crystal, symmetry, case, functional, remark, result
In5N2PAs2, Cm, "Sb substituting for As, 1 in 6", optPBE-vdW, -, density of states within about 0.4 eV of the Fermi energy 0.063 states/eV per atom
FeCo2Pt, I-4m2, "(100) surface plane, 3.6 Å film", HISS, "doubtful: the run may have ended in a false, metastable or unconverged electronic or spin state", density of states within about 0.2 eV of the Fermi energy 0.192 states/eV per atom; DOS spin polarization near E_F 9.73 %